Calculations on manganese iron germanide (Mn2FeGe3) (space group #65) with r2SCAN yield a lattice parameter a of 5.058 Å, a lattice parameter b of 8.610 Å, a cell length c of 4.098 Å, a crystal density of 7.139 g/cc, an average nearest-neighbor distance ⟨dNN⟩ of 2.496 Å and a mean nearest-neighbour (NN) distance of germanium for a coordination number of 6 of 2.508 Å.
With r2SCAN, we obtain for monoclinic AlNbO4 a bulk modulus B0 of 194 GPa.